Calculated properties

PBEsol on r²SCAN geometries run on WSi₂ (I4/mmm, No. 139), interstitial Sn (Snᵢ) diffusion (remark: not checked against measurements; may not be converged with the cell's size; a lower, disordered structure isn't counted) finished: E_sol of Sn at the highest saddle point (μ_Sn = E_bulk) = 10.88 eV
DFT-r2SCAN run on TiB₂ (P6/mmm, No. 191), interstitial Al (Alᵢ) diffusion (remark: not checked against measurements; may not be converged with the cell's size) finished: E_sol of Al at the highest saddle point (μ_Al = E_bulk) = 12.01 eV
RPBE on r²SCAN geometries run on MoSi₂ (I4/mmm, No. 139), interstitial Pt (Ptᵢ) diffusion (remark: not checked against measurements; may not be converged with the cell's size) finished: E_sol of Pt at the highest saddle point (μ_Pt = E_bulk) = 6.75 eV
PBEsol on r²SCAN geometries run on ZrB₂ (P6/mmm, No. 191), interstitial Ni (Niᵢ) diffusion (remark: not checked against measurements; may not be converged with the cell's size) finished: E_sol of Ni at the highest saddle point (μ_Ni = E_bulk) = 7.35 eV